Computed values

1. Ag3In3SnS8 (R-3m, No. 166): DFT (r2SCAN) main component V_zz of the EFG tensor at Ag 1.38 ×10²¹ V/m², EFG asymmetry (Ag) 0.17, main component V_zz of the EFG tensor at In -2.69 ×10²¹ V/m², EFG asymmetry (In) 0.78, magnitude of e²qQ/h at the In site 50.2 MHz, highest nuclear quadrupole resonance frequency of indium 7.94 MHz
2. Rb4Te2S5 (Cm, No. 8): r²SCAN+rVV10 electron effective mass 0.81 m_0